Simulation summary

Compound  Space group  System  Method  Volume [Å³/atom]
orthorhombic TiIrAl2  Cmmm  -  r2SCAN meta-GGA  14.9
trigonal CoNiCuAl3  P3m1  ε_biax = +0.8% in the (11-20) plane  r2SCAN meta-GGA  12.1
Y2AlInO6  Cm  -1% biaxial strain in the (100) plane  r2SCAN+rVV10  12.5
cubic FeRhCoSi  F-43m  uniaxial strain ∥ [001]: -1%  HSE06 hybrid DFT  12.3
BaCaZnBi2  Cmc21  -  PET-OMAD-S+D3(BJ) (machine-learned potential)  30.1
triclinic BaPb3Ga4O10  P1  -  r2SCAN meta-GGA  15.4
NaLi2YAs2  P-3m1  -  r2SCAN0  18.7
trigonal HgGeS  P3m1  -  DFT (PBEsol)  22.0
HfZr4S3Se7  P3m1  +2% uniaxial strain along [11-20]  rVV10  25.4
cubic WRu2Zn  Fm-3m  -  r2SCAN-L  14.3
Zn2SnSiAs4  I-42m  -1.6% biaxial strain in the (001) plane  PET-OMAD-S (machine-learned potential)  22.8
Pt3RhCu2Al6  I4mm  -2% biaxial strain in the (001) plane  DFT (PBEsol)  13.6
AlTe  P-3m1  -  rVV10  32.2
triclinic ordered TaAs0.75P1.25  P1  -  SCAN+rVV10  16.4
rhombohedral HfTa2MoO6  R3  -  PET-OMat-S (machine-learned potential)  12.1
orthorhombic PbZn3Te2Se2  Cmm2  -  PBEsol+D3  26.3
V6IrGa  Pm-3  -  HSE06 hybrid DFT  13.2
tetragonal Ca3CuSn2  P4/mmm  -  BEEF-vdW  27.2
rhombohedral YScO2  R-3m  under 12 GPa  DFT (PBEsol)  15.0
tetragonal Ti2NbSn  P4/mmm  -  SOGGA11  18.9
rhombohedral MgCdZn2Se4  R3m  -  r2SCAN meta-GGA  25.1
cubic LiNbCu4  F-43m  -  HSE06 hybrid DFT  13.4
NaAg4Cl5  I4/mmm  -  PBEsol+D3(BJ)  19.8
monoclinic InGa2BAs4  Cm  -  DFT (PBEsol)  21.4